tetragonal Co2PdAl3 (space group P4/mmm); DFT (PBEsol); wavenumber of the lowest-lying optical phonon at the Brillouin zone centre (negative if imaginary) 102.8 1/cm
tetragonal YTiNbIr2 (space group I-4m2); PET-OMAD-S (machine-learned potential); wavenumber of the lowest-lying optical phonon at the Brillouin zone centre (negative if imaginary) 102.5 1/cm
orthorhombic ordered Cd0.8Hg0.2S0.2Se0.8 (space group Imm2); Stillinger-Weber (force field); wavenumber of the lowest-lying optical phonon at the Brillouin zone centre (negative if imaginary) 48.36 1/cm
cubic MnRhCoZn (space group F-43m); PET-OMat-S (machine-learned potential); wavenumber of the lowest-lying optical phonon at the Brillouin zone centre (negative if imaginary) 173.7 1/cm
monoclinic ordered Ga0.6Al0.4As0.6Sb0.4 (space group Cm); PET-MAD-S 1.6 (machine-learned potential); wavenumber of the lowest-lying optical phonon at the Brillouin zone centre (negative if imaginary) 60.05 1/cm
orthorhombic Ni2Zr2Ge3 (space group Cmcm); DFT (PBEsol); wavenumber of the lowest-lying optical phonon at the Brillouin zone centre (negative if imaginary) 63.44 1/cm
hexagonal Sc2AuAl3 (space group P63/mmc); PET-OMAD-S (machine-learned potential); wavenumber of the lowest-lying optical phonon at the Brillouin zone centre (negative if imaginary) 63.27 1/cm
cubic Ni6Zn2N (space group Fm-3m); PET-OMat-S (machine-learned potential); wavenumber of the lowest-lying optical phonon at the Brillouin zone centre (negative if imaginary) 109.2 1/cm